Calculated properties

Y2Ni2Al in Immm, No. 71, (100) surface, 4.1 Å film; AM05; near-Fermi-level density of states (DOS, window half-width ≈ 0.2 eV) 1.050 states/eV per atom
ordered Zr0.5Ti0.5Ge in R-3m, No. 166, (11-20) surface, 7.6 Å film; DFT-PBE; near-Fermi-level density of states (DOS, window half-width ≈ 0.2 eV) 0.784 states/eV per atom
HfTaSe2Te2 in Pm, No. 6, two-dimensional crystal, 3 layers; rVV10; near-Fermi-level density of states (DOS, window half-width ≈ 0.2 eV) 0.492 states/eV per atom
Ru3Ga in I4/mmm, No. 139, (100) surface, 5.6 Å film; DFT (LDA); near-Fermi-level density of states (DOS, window half-width ≈ 0.2 eV) 1.562 states/eV per atom
NbGeSb in P4/nmm, No. 129, (100) surface, 5.5 Å film; DFT-PBE; near-Fermi-level density of states (DOS, window half-width ≈ 0.2 eV) 0.896 states/eV per atom
NbSSe in Pm, No. 6; PBE+D3(BJ); near-Fermi-level density of states (DOS, window half-width ≈ 0.2 eV) 0.787 states/eV per atom
ZnSnCTe in R3m, No. 160, (11-20) surface, 5.6 Å film; DFT (LDA); near-Fermi-level density of states (DOS, window half-width ≈ 0.2 eV) 0.241 states/eV per atom
MnFeCo2 in Immm, No. 71, (010) surface, 8.1 Å film; DFT-PBE (remark: doubtful); near-Fermi-level density of states (DOS, window half-width ≈ 0.2 eV) 0.936 states/eV per atom
Na2Au in I4/mcm; DFT (LDA) (remark: doubtful); near-Fermi-level density of states (DOS, window half-width ≈ 0.2 eV) 0.322 states/eV per atom
molybdenum in Im-3m, No. 229, (001) surface, 4.7 Å film; DFT-PBE; near-Fermi-level density of states (DOS, window half-width ≈ 0.2 eV) 2.197 states/eV per atom
Sr-122, (101)-oriented film, about 8 Å thick; DFT-r2SCAN (remark: doubtful); near-Fermi-level density of states (DOS, window half-width ≈ 0.2 eV) 0.781 states/eV per atom
ReSSe in P-3m1, No. 164, two-dimensional crystal, 2 layers; DFT-PBEsol; near-Fermi-level density of states (DOS, window half-width ≈ 0.2 eV) 0.596 states/eV per atom
iridium oxide in P4_2/mnm, No. 136, (100) surface, 9.0 Å film; vdW-DF-cx; near-Fermi-level density of states (DOS, window half-width ≈ 0.2 eV) 0.714 states/eV per atom
MgPb in C2/m, (100) surface, 21.9 Å film; vdW-DF2 (remark: doubtful); near-Fermi-level density of states (DOS, window half-width ≈ 0.2 eV) 0.386 states/eV per atom
CoCuSbAs in P3m1, No. 156, (11-20) surface, 7.6 Å film; DFT-PBEsol; near-Fermi-level density of states (DOS, window half-width ≈ 0.2 eV) 0.535 states/eV per atom
CoNiSi2 in P21, (001) surface, 4.4 Å film; DFT-PBE; near-Fermi-level density of states (DOS, window half-width ≈ 0.2 eV) 0.545 states/eV per atom
ThCo2As2, (100)-oriented film, about 8 Å thick (on the ordered crystal's own axes), with Ru for the outermost Co; DFT-r2SCAN; near-Fermi-level density of states (DOS, window half-width ≈ 0.2 eV) 0.543 states/eV per atom; spin polarization near EF 20.60 %; maximum atom-resolved spin moment 0.824 Bohr magnetons
ZrTiFe2H2 in Amm2, (010) surface, 9.0 Å film; DFT-PBE; near-Fermi-level density of states (DOS, window half-width ≈ 0.2 eV) 0.580 states/eV per atom; spin polarization near EF -35.22 %; maximum atom-resolved spin moment 2.644 Bohr magnetons
PtCuSn2 in P-3m1, No. 164, (10-10) surface, 3.5 Å film; DFT (LDA); near-Fermi-level density of states (DOS, window half-width ≈ 0.2 eV) 0.437 states/eV per atom
Cs2NF in Imm2, No. 44; DFT-PBE; near-Fermi-level density of states (DOS, window half-width ≈ 0.2 eV) 1.342 states/eV per atom; average Fermi velocity 1.791 10⁵ m/s
Cr2MoS6 in C2/m, No. 12; DFT-r2SCAN; near-Fermi-level density of states (DOS, window half-width ≈ 0.2 eV) 0.471 states/eV per atom; spin polarization near EF 17.36 %; maximum atom-resolved spin moment 1.873 Bohr magnetons
fcc gold, (111) surface, 11.8 Å film; WC; near-Fermi-level density of states (DOS, window half-width ≈ 0.2 eV) 0.303 states/eV per atom
HfNb2CN2 in Immm, No. 71, (001) surface, 4.7 Å film; DFT-PBE; near-Fermi-level density of states (DOS, window half-width ≈ 0.2 eV) 0.486 states/eV per atom
ordered TiSi0.5Ge0.5 in P2/m, No. 10; DFT-r2SCAN; near-Fermi-level density of states (DOS, window half-width ≈ 0.2 eV) 0.505 states/eV per atom; average Fermi velocity 3.618 10⁵ m/s